Q: What does r²SCAN give for Ni7CoSi8 (P-1)?
A: The modulus of rigidity (G) is 92 GPa and the Young's modulus is 238 GPa.